DFT results

Formula, Symmetry, Theory, Result
Tl₃Fe₂S₄, Pnma, r2SCAN meta-GGA, Fe–S nearest-neighbor distance 2.26 Å; Tl–S nearest-neighbor distance 3.05 Å
Ta₂Ni₃Pt₄, C2/m, r2SCAN meta-GGA, Ta–Ni nearest-neighbor distance 2.58 Å; Ni–Pt nearest-neighbor distance 2.62 Å